Simulation summary

According to r²SCAN, Ba2NbO3N [Immm] has a shear elastic modulus of 61.3 GPa, an elastic modulus of 157 GPa, a Poisson's ratio of 0.28, a ρ_calc of 6.27 g/cm^3, a bulk modulus (K) of 118 GPa and an elastic anisotropy index Aᵁ of 0.71.

According to r²SCAN, Ag5As [Cmmm] has a shear elastic modulus of 24.9 GPa, an elastic modulus of 69.0 GPa, a Poisson's ratio of 0.38, a ρ_calc of 9.69 g/cm^3, a bulk modulus (K) of 99.5 GPa and an elastic anisotropy index Aᵁ of 0.71.

According to r²SCAN, TbAgPb [P6_3mc] has a shear elastic modulus of 38.8 GPa, an elastic modulus of 98.6 GPa, a Poisson's ratio of 0.27, a ρ_calc of 10.6 g/cm^3, a bulk modulus (K) of 70.4 GPa and an elastic anisotropy index Aᵁ of 0.23.

At the r²SCAN level, Lu2Ti2O7 [C2/m] shows a shear elastic modulus of 44.5 GPa, an elastic modulus of 121 GPa, a Poisson's ratio of 0.35, a ρ_calc of 5.94 g/cm^3, a bulk modulus (K) of 136 GPa and an elastic anisotropy index Aᵁ of 0.83. In experiments on Lu2Ti2O7 (Fd-3m), the density is 7290 kg/m³, or 7.29 g/cm³.

According to r2SCAN+U, NiRhTaO6 [P4_2nm] has a shear elastic modulus of 92.5 GPa, an elastic modulus of 241 GPa, a Poisson's ratio of 0.30, a ρ_calc of 7.50 g/cm^3, a bulk modulus (K) of 203 GPa and an elastic anisotropy index Aᵁ of 1.5.

According to r²SCAN, Y2GeS5 [P2_1/c] has a shear elastic modulus of 26.2 GPa, an elastic modulus of 69.4 GPa, a Poisson's ratio of 0.33, a ρ_calc of 3.96 g/cm^3, a bulk modulus (K) of 65.5 GPa and an elastic anisotropy index Aᵁ of 1.9.

According to r²SCAN, Ba4Cu2O7 [P21/c] has a shear elastic modulus of 42.6 GPa, an elastic modulus of 110 GPa, a Poisson's ratio of 0.29, a ρ_calc of 6.28 g/cm^3, a bulk modulus (K) of 88.7 GPa and an elastic anisotropy index Aᵁ of 0.15.

According to r²SCAN, Gd3Cu4Sn4 [Immm] has a shear elastic modulus of 53.8 GPa, an elastic modulus of 134 GPa, a Poisson's ratio of 0.24, a ρ_calc of 8.67 g/cm^3, a bulk modulus (K) of 86.9 GPa and an elastic anisotropy index Aᵁ of 0.09.